Simulation summary

Formula & System & Method & Remark & C_Q(⁷¹Ga) [MHz] \\
\hline
a-InGaZnO$_{4}$ (cooling rate 3 K/ps) & Ga atom (bonded to 4 O; 3.95 Å from the defect) at an O vacancy with one H 2.4 Å away (charge -1; as H on metal; the missing O was bonded to 2 Ga and 1 Zn; the metals nearest to the vacant site are Zn at 1.4 Å, Ga at 1.4 Å, Ga at 2.0 Å, Zn at 3.4 Å and Zn at 3.7 Å) & HSE06 on r2SCAN geometries & such values missed their lab check; a learned potential made the glass; it may ionize in a larger cell; metals trap two of the electrons, and in HSE06 such forms are almost never as stable as charge +1 & -9.3 \\
amorphous In-Ga oxide (In:Ga = 1:5) & Ga atom (bonded to 4 O; 4.00 Å from the defect) at an O vacancy with one H 4.1 Å away (charge +1; as H on metal; the missing O was bonded to 3 Ga; the metals nearest to the vacant site are Ga at 2.2 Å, Ga at 2.6 Å, Ga at 2.9 Å, Ga at 3.1 Å and Ga at 3.1 Å) & LAK on r2SCAN geometries & such values missed their lab check; a learned potential made the glass & 12.4 \\